DFT results

Compound  Symmetry  System  Theory  Result
AuLiO  Fddd, No. 70  at a pressure of 15 GPa  GGA-PBE  lattice parameter a 7.662 angstrom; unit-cell parameter b 7.620 angstrom; lattice parameter c 9.343 angstrom; theoretical density 10.71 g/cc; average nearest-neighbour interatomic distance 1.954 angstrom; shortest bond length from Au to its first coordination sphere 2.079 angstrom
In₄PAs₃  I4̄2m, No. 121  -  PET-OMAD-S (machine-learned potential)  VRH shear modulus G 26.88 GPa; E_VRH 69.41 GPa; stiffness matrix element C11 78.44 GPa; stiffness matrix element C12 44.17 GPa; stiffness matrix element C13 43.91 GPa; stiffness matrix element C33 78.09 GPa